Computed values

clean Si(100)-p(2×2) with buckled dimers, C atom (in C9H17HfN2; bonded to 3 H and N; one of 4 alike) of the adsorbed product of the step HfCp(NMe2)3 → Hf(C5H5)(NMe2)2* + NMe2*, θ = 0.85 nm⁻² by r²SCAN ΔSCF on r²SCAN+rVV10 geometries (remark: its lab check passed, but had no case like this; the product may have lower forms) -> core-level C 1s binding energy (from the vacuum level of the adsorbate-free surface, calibrated to one measured line) 290.75 eV
monoclinic hafnium oxide (P2_1/c, #14), Na dopant on a Hf site, charge state -3 by r2SCAN -> distance from Na to O (the 2 nearest O) 2.19 Å, stretching force constant between Na and O (the 2 nearest O) 2.9 eV/Å², distance from Na to O (the 3rd nearest O) 2.26 Å, stretching force constant between Na and O (the 3rd nearest O) 1.8 eV/Å², distance from Na to O (the 4th to 5th nearest O) 2.33 Å, stretching force constant between Na and O (the 4th to 5th nearest O) 0.8 eV/Å²
InGaZnO4 (amorphous), O atom (bonded to 1 Ga and 2 Zn; 3.12 Å from the defect) at interstitial H (charge -1; as H on metal; nearest metals Ga at 1.6 Å, Ga at 2.1 Å, Zn at 3.3 Å, In at 3.3 Å and Ga at 3.3 Å) by HSE06 on r²SCAN geometries (remark: such values missed their lab check; a learned potential made the glass; usually not the lowest form at this charge) -> quadrupole coupling C_Q of ¹⁷O 5.07 MHz
non-crystalline In–Ga–Zn oxide with [In]:[Ga]:[Zn] = 1:1:2, O atom (bonded to 2 In and 2 Zn; 3.15 Å from the defect) at interstitial H (charge -1; as H on metal; nearest metals Zn at 1.6 Å, Zn at 1.9 Å, Zn at 2.6 Å, Ga at 2.8 Å and Zn at 3.2 Å) by r2SCAN (remark: not checked against measurements; a learned potential made the glass; usually not the lowest form at this charge; without the cell's charged background, about 0.2 eV higher per unit of positive charge; with the core hole its sign may differ) -> initial-state O 1s binding-energy shift (relative to its element's mean in the defect-free film) -0.01 eV, initial-state O 1s binding-energy shift (relative to the same atom without the defect) -0.09 eV